DFT results

monoclinic Sc₃Y₂Sb₂ [C2/m] by r2SCAN+rVV10 -> electronic DOS at the Fermi energy 0.58 per eV per atom
triclinic In₂Nb₁₃ [P-1] by r2SCAN -> niobium 4d density of states at the Fermi energy per eV per niobium atom 0.91, indium 5s density of states at the Fermi energy per eV per indium atom 0.047, indium 5p density of states at the Fermi energy per eV per indium atom 0.30